Simulation summary

SiO₂/Si(001) interface, Si atom (bonded to 3 Si at 2.35 to 2.45 Å; 0.0 Å from the defect's centre; 0.5 Å into the Si from the interface) at a Si dangling bond (backed by three Si) (charge -1; 0.5 Å into the Si from the interface) in a stack by r²SCAN ΔSCF on HSE06 geometries (remark: atoms' shifts narrowly missed their lab check; one small model of the interface; the frozen core made Si's shifts 12% too large in test molecules) => core-level Si 2p binding-energy shift (relative to the same atom without the defect) -1.50 eV
SiO₂-capped Si₀.₇₅Ge₀.₂₅(001) pseudomorphically strained to silicon, Si atom (bonded to 3 Si at 2.37 to 2.38 Å; 3.8 Å from the defect's centre; 1.7 Å into the Si0.75Ge0.25 from the interface) at a Si vacancy (charge 0; 2.0 Å into the Si0.75Ge0.25 from the interface) in a stack by HSE06 ΔSCF (remark: atoms' shifts narrowly missed their lab check; one small model of the interface; the alloy is an ordered stand-in; atoms move off their sites; the frozen core made Si's shifts 12% too large in test molecules) => core-level Si 2p binding-energy shift (relative to the same atom without the defect) -0.79 eV
SiO2 on 4H-SiC(11-20), Si atom (bonded to 3 O at 1.61 to 1.63 Å and 1 Si at 2.49 Å; 1.4 Å from the defect's centre; 4.6 Å into the amorphous SiO2 from the interface) at an O vacancy (charge 0; 3.9 Å into the amorphous SiO2 from the interface) in a stack by PBEsol ΔSCF on HSE06 geometries (remark: atoms' shifts narrowly missed their lab check; one small model of the interface; the frozen core made Si's shifts 12% too large in test molecules; includes this model's interface dipole) => core-level Si 2p binding-energy shift (relative to the mean line inside the 4H-SiC without the defect) 1.80 eV, initial-state part of the Si 2p shift (relative to the mean line inside the 4H-SiC without the defect) 0.70 eV, final-state (screening) part of the Si 2p shift (relative to the mean line inside the 4H-SiC without the defect) 1.10 eV
Si(001)/SiO₂/HfO₂ stack, Si atom (bonded to 1 H at 1.60 Å, 2 O at 1.67 to 1.75 Å and 2 Si at 2.32 to 2.38 Å; bonded to the added H; 0.5 Å into the Si from the Si/SiO2 interface at the channel's upper face) at interstitial H (charge -1; 0.9 Å into the Si from the Si/SiO2 interface at the channel's upper face) in a stack by HSE06 ΔSCF (remark: atoms' shifts narrowly missed their lab check; one small model of the interface; the frozen core made Si's shifts 12% too large in test molecules) => core-level Si 2p binding-energy shift (relative to the mean line inside the Si without the defect) 0.61 eV